First-principles data

At the harmonic transition-state theory on rev-vdW-DF2 level, N2H4(a) → NH2NH(a) + H(a) on the Ru(10-11) facet (remark: this method missed its lab check on barriers) shows a base-10 logarithm of the forward reaction rate constant in s⁻¹ at 200 °C of 7.2, a base-10 logarithm of the forward reaction rate constant in s⁻¹ at 300 °C of 8.2, a base-10 logarithm of the forward reaction rate constant in s⁻¹ at 400 °C of 8.9, a common logarithm of the rate constant of the back reaction in s⁻¹ per site, at 300 °C and unit coverages of -0.3 and a log10 of the fraction of gas-phase collisions with the surface that lead to reaction at 300 °C of 0.0.
At the harmonic transition-state theory on optB88-vdW//rev-vdW-DF2 level, MoO2I(a) → MoOI(a) + O(a) on the Mo(321) facet (remark: the same calculation in rev-vdW-DF2 missed its lab check on barriers) shows a base-10 logarithm of the forward reaction rate constant in s⁻¹ at 200 °C of 11.3, a base-10 logarithm of the forward reaction rate constant in s⁻¹ at 300 °C of 11.6, a base-10 logarithm of the forward reaction rate constant in s⁻¹ at 400 °C of 11.8 and a common logarithm of the rate constant of the back reaction in s⁻¹ per site, at 300 °C and unit coverages of 4.6.